Simulation summary

We ran EV93 on AgCo3IrAl3 (P4mm, No. 99) and found that its density of states within about 0.4 eV of the Fermi energy is 0.710 states/eV per atom, its spin polarization near the Fermi level is -46.62 % and its highest spin moment of any atom is 1.814 μ_B.
When a neutral vacancy on the O sublattice (V_O) (next to 3 Mg and 1 Si) in Mg4SnSiO8 (C2/m, No. 12) (28-atom supercell, elemental reference states) is calculated with r2SCAN+rVV10 (remark: doubtful: it includes the strain energy of another functional's geometry), the formation energy E_f is 6.98 eV.
We ran PBEsol on CoCu4Al5 (C2/m, No. 12) and found that its density of states within about 0.2 eV of the Fermi energy is 0.328 states/eV per atom.
When a (10-10)-oriented CdZn2S2Se surface (P6_3mc, No. 186) (3.4 Å thick film) is calculated with HSE06, the ionization energy is 6.33 eV.
When a neutral Ca vacancy (16-fold site) in Ca3PtZn8 (R-3m) (48-atom cell, from the pure elements) is calculated with HSE06 (remark: doubtful: it includes the strain energy of another functional's geometry), the formation energy E_f is 1.62 eV.
When MgY2GeO6 (R-3) is calculated with r2SCAN, the atomic volume is 10.9 Å³/atom.
When a (100)-oriented Pb2Cd2SnSe5 surface (R-3m, No. 166) (10.7 Å thick film) is calculated with HSEsol, the ionization energy is 4.64 eV.
When a (001)-oriented NbPt2Pd6 surface (C2/m, No. 12) (11.8 Å thick film) is calculated with HSE12s (remark: doubtful: it includes the strain energy of another functional's geometry), the E_surf is 1.42 J m-2.
We ran v2-sregTM on the (110) surface of Co2ZnGe (P4/mmm) (10.0 Å film) and found that its density of states within about 0.2 eV of the Fermi energy is 0.684 states/eV per atom.
When the (001) surface of YGaF6 (Fm-3m) (12.2 Å film) is calculated with HSE06, the calculated band gap is 7.31 eV.
We ran HSE06 on TaNbPd10Ag4 (Cmmm, No. 65) and found that its atomic volume is 15.7 Å³/atom.
We ran PBEsol on Bi5Sb7 (Cm, No. 8) and found that its atomic volume is 31.9 Å³/atom.
We ran PBEsol on CoPt2Pd (P4/mmm, No. 123) and found that its polycrystalline longitudinal elastic wave velocity v_l is 4.839 km/s, its shear sound speed (polycrystalline) is 2.520 km/s and its θ_D^el is 349.4 K.
We ran HSE06 on Mg3La4Ge (P4/mmm) and found that its calculated band gap is 0.00 eV.
When Cs2RuCl4Br2 (I4/mmm, No. 139) is calculated with MACE-MPA-0 (machine-learned potential), the atomic volume is 35.1 Å³/atom.
When a neutral Sn vacancy (site 1 of 2) in TaTi2Sn2Se10 (P3m1) (45-atom cell) is calculated with r2SCAN+D3(BJ), the average outward relaxation of the first-neighbor shell around the defect is -0.079 angstrom and the maximum host-atom displacement Δr_max is 0.156 angstrom.